## ZnInGaO4 [R3m], Nb on In's site
DD-RSH-CAM results
remark: less sure for a partly filled d or f shell; the host's gap may be too wide
double donor level (+/2+) above E$_{v}$: 3.79 eV
double donor level (+/2+) below E$_{c}$: 0.68 eV